Sb on Ti's site in amorphous TiSi, mean over sites by RPBE on r2SCAN geometries (remark: not checked against measurements; a learned potential made the glass; some hops differ from the host atom's; only 2 sites gave a value; sites were chosen for an easy hop of the host's atom) -> relative activation energy for vacancy hopping vs Ti (barrier difference less binding) -0.37 eV
substitutional bismuth on an titanium site in a-TiSi, sample mean, one value per site by r²SCAN (remark: not checked against measurements; a learned potential made the glass; some hops end in hardly any well; some hops differ from the host atom's; only 2 sites gave a value; sites were chosen for an easy hop of the host's atom) -> relative activation energy for vacancy hopping vs Ti (barrier difference less binding) -0.55 eV